First-principles data

1. aluminium nitride (AlN), boron dopant on an aluminum site paired with a scandium dopant on an aluminum site, charge +1, spin 1/2, about Cs symmetry, nucleus: Al with 4 N at 1.86 to 1.89 Å, 1.89 Å from the atom with the most spin, mean of 2 alike: DD-PBE0 on HSE06 geometries (remark: the isotropic part lacks core polarization) ²⁷Al Fermi contact coupling A_iso -26.7 MHz, axial part b of the aluminum-27 hyperfine interaction (A∥ = A_iso + 2b) 1.36 MHz
2. CH3CO* → CH3C* + O* on the Al-terminated NiAl(100) surface: harmonic transition-state theory on r2SCAN+rVV10//rev-vdW-DF2 (remark: the same calculation in rev-vdW-DF2 missed its lab check on barriers) log10 k_fwd (s⁻¹) at 200 °C 9.6, log10 k_fwd (s⁻¹) at 300 °C 10.2, log10 k_fwd (s⁻¹) at 400 °C 10.7, common logarithm of the rate constant of the back reaction in s⁻¹ per site, at 300 °C and unit coverages 2.4
3. InGaZnO4 (amorphous, surface OH: 6.9 nm⁻²), band of the bend of OH bonded to Ga and In (the lower in wavenumber of 2 such; one mode per cell) at the reacting site after the step O-H* + O-Si(SiCl3)Cl2* → (O)2Si(SiCl3)Cl* + HCl (earlier: Si2Cl6 binds at O-H and loses Cl as HCl; SiCl3 = trichlorosilyl), A_cell = 1.2 nm²: PBEsol (remark: not checked against measurements; one small patch, and a learned potential made the glass; another conformer than in r2SCAN+rVV10; a dipole slope is far from the other methods'; the product may have lower forms; less sure, as it couples to atoms that were held; rough, from few k-points) infrared band strength per cell, summed over the two in-plane axes 37 km/mol
4. hafnon (hafnium(IV) silicate), boron dopant on a silicon site paired with interstitial hydrogen, charge +1, spin 1/2, about C1 symmetry, nucleus: H with 1 O at 0.98 Å and 1 Hf at 2.55 Å, part of the defect, 2.71 Å from the atom with the most spin: HSE06 eigenvalue of A(¹H) closest to zero -2.89 MHz, intermediate-magnitude principal value of the ¹H hyperfine tensor -3.06 MHz, strongest principal component of the ¹H hyperfine interaction 6.61 MHz
5. HfS2 (P-3m1) with 2.08% of the S sites occupied by Cl (6.2×10²⁰ cm⁻³), bulk layered compound, periodic impurities in the neutral charge state, lattice vectors from r2SCAN+rVV10 before doping, SOC off: TASK on r2SCAN+rVV10 geometries (remark: not checked against measurements) Fermi level position above the conduction band edge of the undoped host in the rigid-band approximation (RBA) at the same electron count 0.112 eV, Fermi-level density of states N(EF) for the same number of electrons in rigid host bands 9.5e+21 per eV per cm³
6. (0001) surface of GaN, three quarters of its topmost gallium atoms capped by NH2 and the remainder by NH3, following adsorption of 5.7 HF per square nanometer, reaction HF(g) → HF(surface, split or whole), A = 1.05 nm² per surface cell: (RPA+rSE)@PBEsol//r2SCAN+rVV10 (remark: not checked against measurements; the polar slab has an unscreened field) cumulative average reaction energy up to this coverage, starting from zero -1.44 eV
7. boron nitride (BN) [F-43m, cubic], silicon dopant on a boron site paired with the boron vacancy, q = +1, S = 3/2, approximate Cs symmetry: PBEsol on HSE06 geometries spin population summed over all B atoms 0.06 electrons, spin population summed over all N atoms 2.93 electrons, spin population summed over all Si atoms 0.01 electrons
8. gas-phase reaction SnH3Ph → SnH2 + C6H6: transition-state theory on PBE0-D3(BJ) (remark: not checked against measurements) base-10 logarithm of the high-pressure limiting rate constant (in s⁻¹) at 200 °C -9.3, base-10 logarithm of the high-pressure limiting rate constant (in s⁻¹) at 300 °C -5.3, base-10 logarithm of the high-pressure limiting rate constant (in s⁻¹) at 400 °C -2.5
9. neutral aqueous hydrolysis of SiH2(GeH3)–GeH3 (a cluster mimicking SiGe) at the Si–Ge bond, neat H₂O, direct path not via an adduct, 2 added explicit H₂O: ωB97M-V/SMD//B3LYP-D4 (remark: this method missed its lab check) reactant complex (RC) electronic energy relative to infinitely separated reactants -21.0 kJ mol⁻¹, electronic energy of the reaction intermediate (bond broken, new group bound to the centre) relative to the isolated reactants 66.4 kJ mol⁻¹, ΔE_elec of transition state TS2 (2-fold H transfer) vs. separated reactants 75.7 kJ mol⁻¹, product complex (PC) electronic energy relative to infinitely separated reactants -68.3 kJ mol⁻¹
10. carborundum (SiC) [F-43m, cubic], Nb_Si at the C-core Lomer edge dislocation, Burgers vector 1/2⟨110⟩, line along ⟨110⟩, glide plane (001), core structure: 5/7 ring, one defect per 12.3 Å of line: r²SCAN (remark: the crystal between the cell's cores is strongly sheared) shortest interatomic distance to Nb at the core in charge state +1 2.05 Å, Löwdin charge on Nb at the dislocation core in charge state +1 1.28 e, distance from the dislocation core center to the most stable site, q = +1 3.0 Å, Voronoi excess volume, before segregation, of its most favourable core site at charge +1 19.8 %
11. amorphous indium gallium zinc oxide with an atomic ratio of In:Ga:Zn = 2:1:1, O atom (neighbours Ga at 1.90 Å (which has 4 O), In at 2.11 Å (5 O), In at 2.21 Å (6 O), Zn at 2.25 Å (5 O); 3.72 Å from the defect) at an O vacancy (charge 0; the missing O was bonded to 2 In, 1 Ga and 1 Zn; nearest metals Ga at 2.2 Å, Zn at 2.2 Å, In at 2.3 Å, In at 2.6 Å and In at 3.0 Å), smeared by 1 eV, energy axis anchored to the peak position measured for ZnO: r2SCAN with a full core hole (remark: such values missed their lab check; a learned potential made the glass; includes a lasting rearrangement of the glass) X-ray absorption onset E_onset at the O K edge (0.25 Mb criterion) 532.23 eV, centroid energy of the O K-edge absorption spectrum between 528 and 548 eV 538.25 eV, O K-edge XANES peak energy (peak 1 of 3) 535.0 eV, energy of the 2nd of 3 maxima in the oxygen K-edge X-ray absorption spectrum 537.9 eV, energy of the 3rd of 3 peaks in the O K-edge XAS spectrum 542.8 eV
12. Al(CH3)2(ads) on (Al,Rh)-terminated RhAl(110) with preadsorbed Al (9.9 nm⁻²), lateral cell area: 1.01 nm²: RPBE//rev-vdW-DF2 (remark: the same calculation in rev-vdW-DF2 missed its lab check on clean surfaces) formation energy E_f with respect to solid aluminum and gaseous CH4 and H2 1.09 eV, shift in adsorption energy vs. the clean surface (positive if weaker) 0.47 eV